DFT results

| Formula | Symmetry | Case | Functional | Remark | Result |
|---|---|---|---|---|---|
| short-circuited Mo(110)/ZrO₂(001)/Mo(110) capacitor with a polar Pca2_1 film | - | 8 cation planes thick, bcc Mo strained to fit the film, abrupt single-domain model, polarization counted from cubic fluorite, with 1/2 N added for each outermost cation at its top interface, polarized away from the top interface, at the interface that the polarization points away from | r²SCAN+rVV10 | not checked against measurements | distance from the film's outermost cations to the electrode's first plane 2.91 Å; buckling of the electrode's first plane 0.36 Å; Bader charge of the nearer half of the electrode 7.23 e/nm²; mean Bader charge of the film's outermost N -1.42 e; mean Bader charge of the film's outermost O -1.21 e; greatest height of the film's N beyond its outermost cations 1.55 Å |
| zinc-blende GaP | F-43m | Ru on Ga's site, charge -1, spin 1, about C3v symmetry, nucleus: Ga with 4 P at 2.37 to 2.38 Å, 3.84 Å from the atom with the most spin, mean of 3 alike | PBEsol on HSE06 geometries | the ground state is unsure | net spin on the atom (in its Voronoi cell) 0.023 electrons |
| amorphous oxide of Ga and Zn in the atomic ratio 1:1 | - | O atom (neighbours Zn at 1.89 Å (which has 4 O), Zn at 1.91 Å (4 O), Zn at 2.01 Å (4 O), Zn at 2.03 Å (4 O)), quenched sample no. 3, free of defects, convolved with a 1 eV broadening function, energies calibrated on the observed peak of ZnO | LAK with a full core hole on r²SCAN geometries | not checked against measurements; a learned potential made the glass | peak cross-section of the O K-edge absorption (1st of 2 peaks) 0.71 Mb; peak cross-section of the O K-edge absorption (2nd of 2 peaks) 1.08 Mb |
| aqueous conversion of [Y(SO4)(OH)(H2O)6] (dodecahedral, singlet, ligand bound by 1 sulfuryl O) to [Y(SO4)(OH)(H2O)5] (pentagonal bipyramidal, singlet, ligand bound by 1 sulfuryl O) | - | balanced by liquid water; ligand, in any protonation state: sulfate | LC-ωPBE-D3(BJ)/SMD//B3LYP-D4 with no outer waters | not checked against measurements | standard Gibbs energy change at 25 °C 8.3 kJ/mol |